Computed values

| crystal | space group | case | theory | result |
|---|---|---|---|---|
| tetragonal Zn3FeHf4 | P4/mmm | neutral hafnium-site vacancy (V_Hf) (14-fold site), simulation box of 32 atoms | r2SCAN | DOS within ~0.4 eV of EF 0.595 states/eV per atom; spin polarization near the Fermi level -2.20 %; maximum site-projected spin moment 1.330 μ_B |
| monoclinic Mg2Pb3GeSn2Se8 | C2/m | - | PET-OMat-S (machine-learned potential) | bulk modulus B 50 GPa |